Calculated properties

Within LDA, Sc2NiGa [P4/mmm, tetragonal] is found to have an average volume per atom of 16 Å³ per atom.